DFT results

When the zirconium titanium vanadium silicide Zr<sub>2</sub>TiVSi<sub>8</sub> (P2, #3) is calculated with LDA (VWN), the calculated band gap is 0.0 eV.